First-principles data

HSE06 ΔSCF on r2SCAN geometries run on amorphous InGaZnO_x (In/Ga/Zn molar ratio 2/2/1), O atom (neighbours Zn at 1.86 Å (which has 4 O), Zn at 1.86 Å (5 O), In at 2.07 Å (6 O); 2.75 Å from the defect) at interstitial H (charge -1; as H on metal; nearest metals Zn at 1.6 Å, In at 1.9 Å, In at 3.0 Å, Zn at 3.3 Å and Zn at 3.3 Å) (remark: not checked against measurements; a learned potential made the glass; usually not the lowest form at this charge; includes a lasting rearrangement of the glass; without the cell's charged background, about 0.2 eV higher per unit of positive charge) finished: core-level O 1s binding-energy shift (relative to its element's mean in the defect-free film) = -0.92 eV
PBEsol ΔSCF on r2SCAN geometries run on a-SiO2 with Pt(111) top and bottom electrodes, O atom (bonded to 2 Si at 1.61 Å with an angle of 144°; 5.1 Å into the amorphous SiO2 from the electrode's outer plane) in a stack (remark: atoms' shifts narrowly missed their lab check; one small model of the interface; the stack has a lower, rebuilt form; the shift's zero is unsure by a few tenths of an eV) finished: core-level O 1s binding-energy shift (relative to the mean line 3 to 5.5 Å from the metal in the amorphous SiO2) = 0.16 eV, initial-state part of the O 1s shift (relative to the mean line 3 to 5.5 Å from the metal in the amorphous SiO2) = -0.04 eV, final-state (screening) part of the O 1s shift (relative to the mean line 3 to 5.5 Å from the metal in the amorphous SiO2) = 0.20 eV
r2SCAN ΔSCF run on amorphous In-Ga-Zn oxide (In:Ga:Zn = 4:1:1), O atom (neighbours Zn at 1.92 Å (which has 4 O), In at 2.16 Å (6 O), In at 2.17 Å (6 O), In at 2.24 Å (5 O)), defect-free, quenched sample 4 (remark: not checked against measurements; a learned potential made the glass) finished: core-level O 1s binding-energy shift (relative to its element's mean in the defect-free film) = 0.06 eV
HSE06 ΔSCF on r2SCAN geometries run on amorphous InGaZnO_x (In/Ga/Zn molar ratio 10/1/1), O atom (neighbours Ga at 1.89 Å (which has 5 O), In at 2.16 Å (6 O), In at 2.26 Å (6 O), In at 2.33 Å (6 O)), defect-free, quenched sample 3 (remark: not checked against measurements; a learned potential made the glass) finished: core-level O 1s binding-energy shift (relative to its element's mean in the defect-free film) = 0.09 eV
r2SCAN ΔSCF run on α-SnO (P4/nmm, #129), Sn vacancy complexed with H in an interstitial position, charge -1, atom: O with 1 H at 0.97 Å and 3 Sn at 2.29 to 2.34 Å, 1.0 Å from the defect (remark: such values missed their lab check) finished: core-level O 1s binding-energy shift (relative to the perfect crystal) = 1.33 eV, initial-state part of the O 1s shift (relative to the perfect crystal) = 0.47 eV, final-state (screening) part of the O 1s shift (relative to the perfect crystal) = 0.86 eV
PBEsol ΔSCF on r2SCAN geometries run on a-HfO2 between two Ti3AlC(001) contacts, O atom (bonded to 2 Hf at 2.00 to 2.05 Å and 1 Ti at 2.02 Å; 2.0 Å into the amorphous HfO2 from the electrode's outer plane) in a stack (remark: atoms' shifts narrowly missed their lab check; one small model of the interface; the stack's own moments are left out; the shift's zero is unsure by a few tenths of an eV) finished: core-level O 1s binding-energy shift (relative to the mean line 3 to 5.5 Å from the metal in the amorphous HfO2) = -0.51 eV, initial-state part of the O 1s shift (relative to the mean line 3 to 5.5 Å from the metal in the amorphous HfO2) = -0.19 eV, final-state (screening) part of the O 1s shift (relative to the mean line 3 to 5.5 Å from the metal in the amorphous HfO2) = -0.32 eV
r2SCAN ΔSCF on HSE06 geometries run on HfO2/SiO2 gate stack on Si(001), O atom (bonded to 4 Hf at 2.10 to 2.23 Å; 4.9 Å into the amorphous HfO2 from the SiO2/HfO2 interface nearest the channel's upper face) in a stack (remark: atoms' shifts narrowly missed their lab check; one small model of the interface; includes this model's interface dipole) finished: core-level O 1s binding-energy shift (relative to the mean line inside the amorphous SiO2 on the channel's upper face) = -1.15 eV
PBEsol ΔSCF on r2SCAN geometries run on alpha-quartz SiO2, substitutional P on the Si site complexed with H in an interstitial position, charge 0, atom: O with 1 P at 1.63 Å and 1 Si at 1.64 Å, 1.6 Å from the defect (remark: such values missed their lab check) finished: core-level O 1s binding-energy shift (relative to the perfect crystal) = -0.01 eV
PBEsol ΔSCF on HSE06 geometries run on amorphous Al2O3 on amorphous In3GaZn2O8, O atom (bonded to 3 Al at 1.74 to 2.02 Å; 4.8 Å from the defect's centre; 0.2 Å into the amorphous Al2O3 from the interface) at an O vacancy with added NH (charge 0; 1.1 Å into the amorphous In3GaZn2O8 from the interface) in a stack (remark: atoms' shifts narrowly missed their lab check; one small model of the interface; includes this model's interface dipole) finished: core-level O 1s binding-energy shift (relative to the mean line inside the amorphous In3GaZn2O8 without the defect) = 0.58 eV, initial-state part of the O 1s shift (relative to the mean line inside the amorphous In3GaZn2O8 without the defect) = -0.66 eV, final-state (screening) part of the O 1s shift (relative to the mean line inside the amorphous In3GaZn2O8 without the defect) = 1.24 eV
HSE06 ΔSCF run on nitrided SiO2 layer on (110)-oriented Si, O atom (bonded to 2 Si at 1.62 Å with an angle of 163°; 3.1 Å from the defect's centre; 0.7 Å into the amorphous SiO2 from the interface) at a Si dangling bond (backed by three Si, a centre of the Pb family) (charge +1; 1.1 Å into the Si from the interface) in a stack (remark: atoms' shifts narrowly missed their lab check; one small model of the interface) finished: core-level O 1s binding-energy shift (relative to the mean line inside the amorphous SiO2 without the defect) = -0.41 eV
r2SCAN ΔSCF run on monoclinic InGaZnO4 (P2/m, #10), substitutional N on the O site complexed with substitutional Si on the Ga site, Ga and Zn ordered in rows, charge +2, on the O site with 2 Ga at 1.90 Å and 2 Zn at 1.99 to 2.34 Å, atom: O with 1 N at 1.59 Å, 1 Si at 1.82 Å and 1 In at 2.24 Å, 1.6 Å from the defect (remark: such values missed their lab check) finished: core-level O 1s binding-energy shift (relative to the same site in the perfect crystal) = 2.00 eV, core-level O 1s binding-energy shift (relative to the mean over O's sites in the perfect crystal) = 1.90 eV, initial-state part of the O 1s shift (relative to the same site in the perfect crystal) = 1.85 eV, final-state (screening) part of the O 1s shift (relative to the same site in the perfect crystal) = 0.15 eV
HSE06 ΔSCF run on HfO2/Si(001) stack, O atom (bonded to 3 Hf at 2.03 to 2.11 Å; 2.6 Å from the defect's centre; 5.2 Å into the amorphous HfO2 from the interface) at an O vacancy (charge 0; 4.2 Å into the amorphous HfO2 from the interface) in a stack (remark: atoms' shifts narrowly missed their lab check; one small model of the interface) finished: core-level O 1s binding-energy shift (relative to the same atom without the defect) = 0.01 eV